Calculated properties

crystal	functional	remark	result
reaction Mo(CH3NCH2)(N(CH3)2)3* → Mo(N(CH3)2)3* + CH3NCH2* on Mo/N-terminated β-Mo2N(001)	harmonic transition-state theory on optB88-vdW//rev-vdW-DF2	the same calculation in rev-vdW-DF2 missed its lab check on barriers	log10 kf(200 °C) in s⁻¹ 7.8; log10 kf(300 °C) in s⁻¹ 8.7; log10 kf(400 °C) in s⁻¹ 9.3; log10(k_rev/s⁻¹) at 300 °C, per site at unit coverages -5.9
cyclo[CH(CH2CH3)CH2CH2CH2CH2]* → cyclo[C(CH2CH3)CH2CH2CH2CH2]* + H* on Ru(10-15)	harmonic transition-state theory on r2SCAN+rVV10//rev-vdW-DF2	the same calculation in rev-vdW-DF2 missed its lab check on barriers	log10 kf(200 °C) in s⁻¹ 8.8; log10 kf(300 °C) in s⁻¹ 9.4; log10 kf(400 °C) in s⁻¹ 9.9; log10(k_rev/s⁻¹) at 300 °C, per site at unit coverages 4.8; log10 of the reactive sticking probability at 300 °C 0.0
the reaction CHCC* → CCC* + H* on Si-terminated TaSi2(10-12)	harmonic transition-state theory on rev-vdW-DF2	this method missed its lab check on barriers; the surface itself rearranges	log10 kf(200 °C) in s⁻¹ 1.2; log10 kf(300 °C) in s⁻¹ 3.3; log10 kf(400 °C) in s⁻¹ 4.7; log10(k_rev/s⁻¹) at 300 °C, per site at unit coverages 5.3
elementary step CNH* → CN* + H* on the Ru/Si-terminated (110) surface of RuSi in the CsCl structure type	harmonic transition-state theory on RPBE//rev-vdW-DF2	-	log10 kf(200 °C) in s⁻¹ -0.9; log10 kf(300 °C) in s⁻¹ 1.4; log10 kf(400 °C) in s⁻¹ 3.0; log10(k_rev/s⁻¹) at 300 °C, per site at unit coverages 6.3